DFT results

Within DFT (PBEsol), CrFeCo4Ge2 (R-3m) (+2% biaxial strain in (0001), no Poisson relaxation) is found to have a maximum local spin moment of 2.861 μB and a ⟨σ∥⟩ (tension positive) of 9.525 GPa.
Within rigid-ion Morse (force field), Ruddlesden-Popper Sr2ZrO4 (I4/mmm) (-0.8% uniaxial strain along [001]) is found to have a V/N of 16 Å³ per atom.
CaF2-type NiSi2 was studied in LDA (VWN), where its DOS near EF (about ±0.2 eV) equals 0.292 states/eV per atom and its Fermi velocity averaged over the Fermi surface equals 6.669 10⁵ m/s.
AlInSb2 (R3m) was studied in HSE06 hybrid DFT, where its calculated electronic band gap equals 1.4 eV.
Ni6GaSi (P4/mmm) (+2% [110] uniaxial strain) was studied in DFT-LDA, where its DOS near EF (about ±0.2 eV) equals 0.925 states/eV per atom, its strain energy equals 3.094 meV per atom and its uniaxial tensile stress (negative in compression) equals 4.700 GPa.
Fe2TiO5 (Cmc21) was studied in LAK, where its maximum local spin moment equals 4.139 μB.
FeVSi2 (P21) was studied in MACE-MPA-0 (machine-learned potential), where its V/N equals 12 Å³ per atom.
Within MACE-MPA-0+D3(BJ) (machine-learned potential), AlLuO3 (P21/m) is found to have a V/N of 11 Å³ per atom.
Within DFT (PBEsol), Ga4N3Sb (Amm2) is found to have a V/N of 16 Å³ per atom.
Within DFT (PBEsol), SnPbSSe (R3m) is found to have a formation energy per atom of -0.5 eV atom⁻¹.
Within revPBE+D3(BJ), CuAu-ordered GaAlN2 (P-4m2) (-1% [001] uniaxial strain) is found to have a strain energy of 0.558 meV per atom and a uniaxial tensile stress (negative in compression) of -1.613 GPa.
Sn3Ge (C2/m) (+1.5% [100] uniaxial strain) was studied in SevenNet-0 (machine-learned potential) (remark: doubtful: it relaxed to a cell whose proportions differ from the given one's by over 8%), where its strain energy equals 1.609 meV per atom and its uniaxial tensile stress (negative in compression) equals 1.254 GPa.